Simulation summary

crystal & space group & system & functional & remark & E_vac − EF [eV] \\
\hline
Ag2CuInSe4 & I-42m & (100) facet, film thickness 14.2 Å & optB88-vdW & - & 5.64 \\
Zr4N3 & I4/mmm & (100) facet, film thickness 4.5 Å & r2SCAN+D3(BJ) & doubtful & 2.50 \\
V2Co2Au & P4/mbm & (100) surface, 13.6 Å film & rev-vdW-DF2 & - & 4.46 \\
Cu2Sb3 & R-3c & (10-11) surface, 14.0 Å film & HISS & - & 4.64 \\
Mn3N & - & (11-20)-oriented film, thickness of about 8 Å, with substitution of the outermost Mn by Re & DFT (r2SCAN) & - & 4.60 \\
LaRuIrP2 & P4/nmm & (100) facet, film thickness 8.4 Å & hybrid DFT (HSE06) & - & 3.84 \\
Hf2PdCu2 & P4/mbm & (101) surface, 12.3 Å film & hybrid DFT (HSE06) & - & 3.66 \\
PtGe2 & - & (110) film, about 11 Å thick, with Ir for the outermost Pt & hybrid DFT (HSE06) & - & 4.78 \\
AgCuAl3 & I4mm & (110) surface, 11.9 Å film & MGGAC & - & 4.47 \\
Hf2PtSi2 & P4/mbm & (100) facet, film thickness 12.6 Å & r2SCAN+SOC & - & 3.63 \\
Sc5PtNi4 & P4/mmm & (110) facet, film thickness 8.9 Å & r2SCAN+rVV10 & - & 3.62 \\
MgLaPd2Ge2 & P-3m1 & (10-10) surface, 15.0 Å film & DFT (PBEsol) & - & 4.47 \\
SrSn4 & Cmcm & (110) surface, 9.1 Å film & hybrid DFT (HSE06) & - & 3.27 \\
Al5NP3As & Imm2 & (100) surface, 5.6 Å film & DFT (LDA) & - & 5.18 \\
Fe3Si4 & C2/m & (010) facet, film thickness 9.0 Å & HISS & doubtful & 4.45 \\
BaIrPdIn2 & P4/nmm & (100) surface, 7.0 Å film & DFT (LDA) & - & 3.53 \\
Ni5Ge & - & (100)-oriented film, thickness of about 11 Å, with substitution of the outermost Ni by Pd & hybrid DFT (HSE06) & doubtful & 4.39 \\
PtSbSe & P3m1 & (11-20) surface, 3.9 Å film & BEEF-vdW & - & 4.93 \\
TiNb2Ru3 & P4/mmm & (110) facet, film thickness 10.7 Å & DFT (PBEsol) & - & 4.50 \\
Zr6CN2 & P-31m & (10-10) facet, film thickness 14.7 Å & DFT (LDA) & - & 3.27 \\
Mg6IrPd2 & P-3m1 & (0001) facet, film thickness 8.5 Å & hybrid DFT (HSE06) & doubtful & 3.02 \\
Ca2N & - & (11-20) film, about 7 Å thick, with Sr for the outermost Ca & DFT (PBEsol) & - & 2.12 \\
Co2PtNi2 & R-3m & (10-11) facet, film thickness 8.9 Å & DFT (r2SCAN) & - & 4.75 \\
MnAu3 & I4/mmm & (100) facet, film thickness 4.0 Å & DFT (LDA) & - & 5.08 \\
CoPt2Pd & R-3m & (11-20) surface, 4.1 Å film & PBEsol+SOC & - & 5.03 \\
PdAuBi4 & P21/c & (010) surface, 3.4 Å film & DFT (r2SCAN) & - & 4.65 \\
Mo3VSe7Te & Cm & 2D slab, 1-layer slab & HSEsol & doubtful & 5.74 \\
HfN & - & (11-20)-oriented film, thickness of about 8 Å, with substitution of the outermost Hf by Ti & DFT (r2SCAN) & - & 3.35 \\
YRuO3 & Pnma & (100) facet, film thickness 11.6 Å & vdW-DF-C09 & doubtful & 4.36 \\
ScS & P63/mmc & (10-10) facet, film thickness 12.3 Å & hybrid DFT (HSE06) & - & 3.39 \\
ZrGe & Cmcm & (010) surface, 10.1 Å film & r2SCAN+SOC & - & 3.39 \\
PdNiP & - & (100)-oriented film, ~14 Å thick, indexed on the ordered crystal's axes, outermost Ni replaced by Co & hybrid DFT (HSE06) & - & 5.11 \\